P-doped silica glass (PSG, atomic P/Si = 1/8, Si<sub>32</sub>P<sub>4</sub>O<sub>74</sub> supercell), reaction Si-O + CH3OH → Si-OCH3 + H-O of one molecule with one Si-O bond, lowest found in a search over such bonds
functional: r²SCAN on r²SCAN+rVV10 geometries
remark: barely checked against measurements; the glass is a bond-switching model; probably about 0.2 eV too low, to judge by coupled cluster on molecules
energy of the activated complex relative to the free gas and the bare glass: 0.60 eV

(101)-oriented alpha-cristobalite SiO<sub>2</sub> with 4.9 Q3 Si-OH surface sites per nm², band of the bend of OH bonded to Si (mixed with the Si-O stretch of OH bonded to Si; motion of the slab's own bonds; the lower in wavenumber of 2 such; 2 modes per cell) at the reacting site before the step O-Hf(C5H5)(OH)2* + H2O → O-Hf(OH)3* + CpH (earlier: HfCp(NMe2)3 binds at O-H and loses NMe2 as HNMe2, then H2O replaces the grafted group's NMe2 with OH, releasing HNMe2 (twice)), 1.6 nm² cell
functional: PBEsol
remark: not checked against measurements; rough, from few k-points
IR band intensity per simulation cell (sum over both field directions parallel to the surface): 100 km/mol

bare Cu<sub>2</sub>O (111) substrate, surface Cu atom (bonded to O, and to N of the adsorbate; 0.4 Å below the adsorbate-free surface's top heavy atom) beside reacted SiH2(NEt2)2 (split into C8H21N2Si (on Cu and O) and H (on Cu)), coverage 0.81 per nm²
functional: HSE06 ΔSCF on r²SCAN+rVV10 geometries
remark: its lab check passed, but had no case like this; another termination may be more stable; the surface is metastable, as it has a lower form; includes a rearrangement of the slab; other products may be lower; less sure for a transition metal in a compound
Cu 2p3/2 BE shift from the substrate signal: 0.70 eV

single H atom inserted into amorphous Ru<sub>37</sub>Ta<sub>37</sub>N<sub>26</sub>, in one cell, at the most stable site, with nearby atoms Ta 1.88, Ta 2.00, N 2.40 Å away, without zero-point energy
functional: r²SCAN
remark: not checked against measurements; a learned potential made the glass
solution energy per atom at the energetically most favourable site, relative to H<sub>2</sub>(g): -0.44 eV

aqueous oxidation of the Si-H bond of Si-H at a corner of a ten-atom cage cut from silicon and capped with H, as on a (111) face (a cluster model of silicon) by H2O2 with F⁻, 3 further explicit waters, etchant at 1 mol/L, its parts already together, multistep oxidation
functional: ωB97M-V/C-PCM//B3LYP-D4
remark: this method missed its lab check; the change with temperature is unreliable
lg(k/s⁻¹) per bond from Eyring theory at 80 °C and c(preassociated etchant) = 1 mol/L: -7.5

Si nitride Si-N bond cleavage by NH<sub>2</sub>O⁻ (SiF<sub>3</sub>-N(SiH<sub>3</sub>)<sub>2</sub> cluster, aqueous phase), 3 further explicit waters, etchant at 1 mol/L, associative path
functional: B3LYP-D4/C-PCM
remark: this method missed its lab check; ωB97M-V's Si-N barriers are far below those from measured etch rates
increase in Gibbs energy at 25 °C across the pair of points setting the barrier in ωB97M-V: 49.9 kJ mol⁻¹

Mo in Im-3m, (100) cleavage through a layer of substitutional Be on Mo sites, 2.52 Be per nm² or 1 per 4 primitive cells of the plane, neutral cell, cut between atomic planes 1.58 Å apart
functional: PBEsol on rescaled r²SCAN geometries
remark: not checked against measurements; may be of another magnetic state
relaxed work of separation W<sub>sep</sub> (both surfaces combined): 6.47 J/m^2

intermediate in the aqueous oxidation of the Si-Si bond of SiF3-SiH2CH3 (a cluster model of carbon-doped silicon) by H2O2, 3 further explicit waters, etchant at 1 mol/L, multistep oxidation; at this point: adduct
functional: B3LYP-D4/C-PCM
Si–Si distance to the leaving group: 2.360 Å
interatomic distance between Si and O in the new bond: 1.812 Å
bond angle between the newly attached and departing groups: 88 °